Simulation summary

compound & system & method & remark & stable charge state at the VBM of amorphous HfO$_2$ [e] & q(E$_F$ = E$_{CBM}$), a-HfO$_2$ [e] \\
\hline
an O vacancy near the interface of amorphous HfO2 on amorphous Al2O3 & 4.2 Å into the amorphous Al2O3 from interface 2, at a site bonded to 3 Al & r2SCAN meta-GGA & one site in one model; shallow levels aren't counted; a nearby site is lower; a lower state of another sort isn't counted; a lower structure may be missing & 2 & 0.00 \\
O interstitial near the amorphous HfO$_2$/amorphous SiO$_2$ interface & 1.8 Å into the amorphous HfO2 from interface 2, bonded to 4 Hf at charge +2, bonded to 2 Hf + 1 Si at charge -2 & r2SCAN meta-GGA & one site in one model; shallow levels aren't counted; includes a wider rearrangement of the stack; the defect moves or rebonds away from this site; its depth differs with its charge & 2 & -2 \\